Computed values

With r²SCAN, we obtain for orthorhombic HfTi₂Cu₃Ga₃ (Amm2) a mean separation ⟨d⟩ between titanium and its 15 closest neighbors of 2.951 angstrom.